First-principles data

crystal & symmetry & case & method & remark & result \\
\hline
P42/nmc ZrO$_{2}$ containing 3.12 cation% La, 3.12 cation% Ga and compensating vacancies on 1.56% of O sites & - & stress-free, one quasi-random Zr30LaGaO63 cell & DFT (PBEsol) & the same calculation in r2SCAN+rVV10 missed its lab check & mean static dielectric constant at fixed strain 46.1; smallest principal component of the clamped static dielectric tensor 23.0; intermediate principal component of the static permittivity tensor (clamped) 51.9; maximum principal static dielectric constant, strain-clamped 63.5 \\
monoclinic gallia & - & Ag-on-Ga substitution (Ag$_{Ga}$), on the Ga site with 6 O neighbours at a mean 2.00 Å, net spin 1 μB at charge +1 and 2 μB at charge 0 & DFT (r2SCAN) & - & ΔQ (+1/0) 1.63 amu^½ Å; max. atomic displacement, +1/0 0.13 Å \\
bare Co(0001) & - & ordered monolayer of the amine C4H11N (R-NH2 → RNH2*, R = butyl), 5.44 molecules per nm², 2 per cell & r2SCAN+rVV10 on rev-vdW-DF2 geometries & not checked against measurements & SAM formation energy per molecule vs the unfunctionalized surface and gas-phase precursor (negative if exothermic) -1.00 eV; φ (uncoated substrate) 5.11 eV \\
conversion of cyclo[C(CH$_{2}$CH$_{3}$)(SiCl)CHCHCHCH]* to cyclo[C(CH$_{2}$CH$_{3}$)(Si)CHCHCHCH]* + Cl* over IrSi(011) (Si-terminated, axes chosen so that b < a < c) & - & - & rev-vdW-DF2 & this method missed its lab check; the saddle has no imaginary mode on a rigid slab & barrier height from the adsorbed reactant to the transition state 0.26 eV \\
monoclinic hafnium dioxide & P2$_{1}$/c, #14 & Mo interstitial (Mo$_{i}$), in its lowest form at each charge & DD-r2SCAN & the supercell may bias an open shell's anisotropy; not checked against measurements & lowest eigenvalue of the elastic dipole tensor in charge state +2, with the Fermi level at the VBM (positive for lattice expansion) -4.2 eV; intermediate principal component of the defect elastic dipole in charge state +2, Fermi energy at the valence-band maximum, positive for a defect that expands the host 14.7 eV; largest principal value of the elastic dipole tensor in charge state +2 with the Fermi level at the VBM (positive for lattice expansion) 23.4 eV \\
amorphous In-Ga-Zn oxide (In:Ga:Zn = 1:3:2) & - & O atom (bonded to 2 In and 1 Ga; 3.81 Å from the defect) at an O vacancy holding one H (charge +1; as H on metal; the missing O was bonded to 1 In and 2 Ga; nearest metals Ga at 1.9 Å, Ga at 1.9 Å, In at 2.7 Å, Zn at 3.4 Å and In at 3.5 Å) & HSE06 on r2SCAN geometries & such values missed their lab check; a learned potential made the glass & ¹⁷O quadrupole coupling C_Q (eQV_zz/h) 6.13 MHz \\
atomic Al adsorbed on Al/Sc-terminated Al3Sc(111) precovered with 13.8 Al per nm² & - & 1.16 nm² cell & optB88-vdW//rev-vdW-DF2 & the same calculation in rev-vdW-DF2 missed its lab check on clean surfaces & formation energy with respect to Al(s) 0.21 eV; weakening of adsorption relative to the clean surface (positive if weaker) 0.23 eV \\
H-covered Si(001)-2×1, with its top three layers of Ge & - & reaction H* + H* → H2(g) (recombinative desorption) at the two atoms of one dimer (Ge-H and Ge-H), 2.36 nm² cell & transition-state theory on r2SCAN+rVV10 & this method missed its lab check on barriers; a higher saddle may lie on the way; other bonds change too; the surface rearranged as it relaxed & log10 of the rate constant in s⁻¹ at 400 °C -2.5; log10 of the rate constant in s⁻¹ at 600 °C 1.2; log10 of the rate constant in s⁻¹ at 800 °C 3.6; log10 of the rate constant in s⁻¹ at 1000 °C 5.2 \\
reaction POI$_{2}$(g) + e⁻ → POI⁺(g) + I(g) + 2e⁻ & - & - & ωB97M-V//ωB97X-D3(BJ) & not checked against measurements & 0 K thermochemical threshold energy 10.01 eV \\
adsorbate-free Si(001)-(2x1) & - & band of the bend of SiH bonded to C and two Cl (2 modes per cell) at the reacting site after the step SiH2Cl2(g) → SiHCl2* + H* (at the two atoms of one dimer (bare Si and bare C)), 2.4 nm² cell & DFT (PBEsol) & the product may have lower forms & intensity-weighted centroid of the harmonic frequencies 752 cm⁻¹ \\
gas-phase reaction SiH2Br2 + H2O → SiHBr2(OH) + H2 & - & - & transition-state theory on CCSD(T)//PBE0-D3(BJ) & not checked against measurements; the barrier from the reactants' complex may be much higher & log10 of the pseudo-first-order rate coefficient (s⁻¹) at 200 °C under 100 Pa of the co-reactant -13.3; log10 of the pseudo-first-order rate coefficient (s⁻¹) at 300 °C under 100 Pa of the co-reactant -10.5; log10 of the pseudo-first-order rate coefficient (s⁻¹) at 400 °C under 100 Pa of the co-reactant -8.5 \\
the transition state of the gas-phase abstraction Ni(dmap)2 + H → Ni(CH3N(CH2)CH2CH(CH3)O)(dmap) + H2 & - & doublet path; dmap: 1-dimethylamino-2-propoxide & ωB97X-D3(BJ) & spin-contaminated & imag. freq. (abs. value) 1387 cm⁻¹; net Hirshfeld charge on the first reactant moiety 0.05 e; sum of atomic spin populations over the first reactant 0.59 \\
Rh self-diffusion along the coincidence interface of Rh(111) with two sheets of graphene & - & matched at 13:16 surface cells, rotated by 13.9°, graphene strained by -1.6% and -1.6% & rev-vdW-DF2 & the same calculation in r2SCAN missed its lab check; an idealized interface & V_Rh migration barrier along [$\bar{1}$01] 1.40 eV; V_Rh migration barrier along [1$\bar{2}$1] 1.40 eV; E$_{m}$(Rh_i) along [$\bar{1}$01], self-interstitial 0.80 eV; E$_{m}$(Rh_i) along [1$\bar{2}$1], self-interstitial 0.80 eV \\
bare (110)-oriented molybdenum surface & - & N atom (in C4H12N2Sn; bonded to 2 C and Sn) of reacted Sn(NMe2)4 (split into C4H12N2Sn (on Mo) and 2 × C2H6N (on Mo)), coverage 0.89 per nm² & r2SCAN on r2SCAN+rVV10 geometries & other products may be lower & atoms-in-molecules (AIM) charge on N in the ground state -1.24 e \\
amorphous In2O3 & - & O atom (neighbours In at 2.10 Å (which has 4 O), In at 2.12 Å (5 O), In at 2.21 Å (5 O); 2.67 Å from the defect) at an O vacancy holding one H (charge +1; as H on metal; the missing O was bonded to 3 In; nearest metals In at 2.2 Å, In at 2.2 Å, In at 2.3 Å, In at 3.8 Å and In at 3.8 Å) & r2SCAN ΔSCF & not checked against measurements; a learned potential made the glass; without the cell's charged background, about 0.2 eV higher per unit of positive charge & O 1s BE shift vs. mean O BE of the defect-free film 0.01 eV \\
HfZrO4 & Pc & Fe on Hf's site, polar orthorhombic phase, Hf and Zr in alternate (001) planes, charge +2, spin 2, about C1 symmetry, nucleus: O with 1 Fe at 1.88 Å, 1 Hf at 2.16 Å and 1 Zr at 2.33 Å, 1.88 Å from the atom with the most spin & r2SCAN on HSE06 geometries & a lower, rearranged state exists; the ground state is unsure & ∫(ρ↑ − ρ↓) dV over the atom's Voronoi cell 0.430 electrons \\
a-SiO$_{2}$ of ordinary density, built by bond switching, containing one interstitial Cu atom & - & charge 0, mean over cells' lowest sites & DFT (r2SCAN) & this method missed its lab check; the glass is a bond-switching model & nearest-neighbor distance of Cu 2.22 Å \\
gas-phase reaction LaCl3 + NH3 → LaCl2(NH2) + HCl & - & - & ωB97M-V//PBE0-D3(BJ) & not checked against measurements & reaction enthalpy at 298 K 117.4 kJ mol⁻¹; ΔG$_{r}$ at 298 K and 1 bar 116 kJ mol⁻¹; ΔG$_{r}$ at 500 K and 1 bar 114 kJ mol⁻¹; ΔG$_{r}$ at 700 K and 1 bar 112 kJ mol⁻¹ \\
low-cristobalite SiO$_{2}$(101) (single-silanol coverage: 4.9 nm⁻²) & - & band of the bend of OH bonded to Si (mixed with the Si-O stretch of OH bonded to Si; the lower in wavenumber of 2 such; 2 modes per cell) at the reacting site before the step O-H* + MoOCl4 → O-MoOCl3* + HCl, 1.6 nm² cell & DFT (PBEsol) & not checked against measurements; rough, from few k-points & in-plane IR intensity per cell (x + y) 110 km/mol \\
reaction chd* → cyclo[CH2CHCHCHCHCH]* + H* on Si-terminated hexagonal MoSi2(10-11) & - & chd: 1,3-cyclohexadiene & rev-vdW-DF2 & - & carbon-hydrogen distance in the activated complex (bond being broken) 1.84 Å; magnitude of the imaginary frequency at the transition state in the rigid-slab approximation 565 cm⁻¹; net Bader charge of the adsorbate at the transition state -1.29 e; zero-point energy correction to the forward activation energy -0.20 eV \\
InGaZnO$_{4}$:Ti (R3m, 11.1% substitution on the Zn site, [Ti] = 1.4×10²¹ cm⁻³) & - & crystal with Ga and Zn in separate layers, periodic array of neutral dopants, at the undoped r2SCAN lattice, no spin-orbit coupling & HSE06 on r2SCAN geometries & this method missed its lab check & electron Drude effective mass 0.452 m_0; bare plasma energy 2.04 eV \\
gaseous Cu(OAc) & - & - & ωB97M-V//PBE0-D3(BJ) & - & multiplicity of the most stable spin state 1 \\
deprotonation of [Hf(HO$_{2}$)(OH)$_{3}$(H$_{2}$O)$_{2}$] to [Hf(O$_{2}$)(OH)$_{3}$(H$_{2}$O)$_{2}$]⁻ and H⁺ in aqueous solution & - & ligand, in any protonation state: peroxide & ωB97M-V/SMD//B3LYP-D4 with 12 explicit outer waters & this method missed its lab check; the method's mean absolute error on like measurements is 1.6 log units & pKa value at 25 °C 5.9; standard Gibbs free energy of reaction at 25 °C 33.6 kJ mol⁻¹ \\
the first transition state in the aqueous cleavage of the Si-O bond of Si(OSi(OH)3)2F-OSi(OH)3 (a cluster model of SiO2) by HF2⁻ & - & 3 further explicit waters, etchant at 1 mol/L, associative path; at this point: Si-F forms and H transfer & B3LYP-D4/C-PCM & - & silicon–oxygen separation along the bond to the leaving group 1.671 Å; unsigned wavenumber of the imaginary mode 229 cm⁻¹; incipient Si–F bond length 2.203 Å; forming bond–leaving group bond angle 174 ° \\